Simulation summary

Q: What does r²SCAN give for ferroelectric orthorhombic hafnium oxide?
A: The energy of formation is -3.8 eV per atom.
Measurements on HfO2 (phase not stated) find a formation enthalpy of -3.92 eV/atom (298 K).

Q: What does PBEsol+DMFT at 600 K give for orthorhombic Sr₃MnV₂O₈ in Pmc2₁ (double counting: following, bands: pbesol, kelvin: 600) (remark: with mostly assumed scattering)?
A: The paramagnet's power factor at 600 K by DMFT is 0.5 μW/(cm K²) and the paramagnet's electronic thermal conductivity at 600 K by DMFT is 4.7 W/(m K).

Task: estimate the r2SCAN, of the electrons alone, at long wavelengths result for Li4Zr3S8 in R-3m.
Answer: birefringence 0.621 and refractive index 2.522

Q: What does r²SCAN give for tetragonal Pt₅HgZn₄ in P4/mmm?
A: The volume is 15 Å³ per atom.

Q: What does r2SCAN+rVV10 give for the (102) face of monoclinic Fe₂Se₃S in Pm (no spin) (remark: may be polar)?
A: The surface energy is 1.3 J/m².

Task: estimate the r²SCAN result for AgPa3O2N4 in R-3m.
Answer: bulk modulus 190 GPa

Q: What does r²SCAN give for Fe3AlSn2 in P6/mmm?
A: The density is 6.99 g/cm³, the energy above competing phases is 141 meV/atom, the cohesive energy is 4.00 eV/atom and the states at Fermi level is 0.32 per eV per atom.

Task: estimate the r²SCAN result for the (210) surface of Mo4ReSi3 in I4/mcm.
Answer: work function 4.5 eV